Simulation summary

Task: estimate the DFT-r2SCAN result for Y₂RhGa₃ in P6₃/mmc.
Answer: interband imaginary permittivity ε″ at 0.5 eV 38, interband imaginary permittivity ε″ at 0.75 eV 33, interband imaginary permittivity ε″ at 1 eV 37, interband imaginary permittivity ε″ at 1.25 eV 29, interband imaginary permittivity ε″ at 1.5 eV 19 and interband imaginary permittivity ε″ at 2 eV 22

Q: What does r²SCAN+rVV10 give for CaInSb in I4/mmm?
A: The Ca 3d PDOS at EF (states/eV/Ca atom) is 0.25, the In 5s PDOS at EF (states/eV/In atom) is 0.46, the In 5p PDOS at EF (states/eV/In atom) is 0.15, the Sb 5s PDOS at EF (states/eV/Sb atom) is 0.032 and the Sb 5p PDOS at EF (states/eV/Sb atom) is 0.90.

Task: estimate the DFT-r2SCAN result for PuZrF₆ in Fm-3m.
Answer: net magnetization 0.8 Bohr magnetons per atom

Task: estimate the r²SCAN+rVV10 result for Rb2TlCaBr5 in P4/mmm.
Answer: me* (∥ ab) 0.46 mₑ

Q: What does r²SCAN + spin-orbit coupling give for FrRbSeO₃ in P-3m1?
A: The r²SCAN bandgap including SOC is 4.58 eV.

Task: estimate the DFT-r2SCAN result for La₂IrAl₃ in R-3m.
Answer: avg. Bader vol. (La) 21.7 Å^3, avg. Bader vol. (Ir) 30.6 Å^3 and avg. Bader vol. (Al) 16.7 Å^3

Task: estimate the DFT-r2SCAN result for V₂WIr₃ in P4/mmm.
Answer: ħω_p 6.69 eV, rms band velocity at the Fermi level 5.30 ×10⁵ m/s, ρ0λ product 6.47 ×10⁻¹⁶ Ω m², lowest free-carrier plasma energy 5.74 eV, ωp,max 7.11 eV and ρλ product along the best axis 5.40 ×10⁻¹⁶ Ω m²

Task: estimate the DFT-r2SCAN result for Rh₄PdZn₅ in P4/mmm.
Answer: principal component of the electric field gradient at the palladium site -2.10 ×10²¹ V/m², asymmetry parameter η of the Pd EFG tensor 0.00, abs(CQ) for Pd 33.6 MHz and highest Pd NQR frequency 10.1 MHz